Simulation summary

Compound  System  Functional  Remark  Result
c-Si  substitutional Al dopant adjacent to a substitutional Ga dopant, net spin 0 μB at charge 0 and 1 μB at charge -1  DFT-r2SCAN  this method missed its lab check  transition level above valence band (0/-1) 0.24 eV; transition level below conduction band (0/-1) 0.54 eV
pristine (110) surface of rutile TiO₂  ordered monolayer of the sulfonic acid C6H6O3S (R-SO3H → RSO3* + H*, R = phenyl, H* on a surface anion)  rev-vdW-DF2  this kind of calculation missed its lab check; sensitive to the slab's thickness; at one density or more, not every molecule is bonded to the surface; at one density or more, protons moved, so the layer isn't quite the equation's product  packing density with the lowest energy per molecule (out of 2.61, 3.49 and 5.23) 2.61 molecules/nm²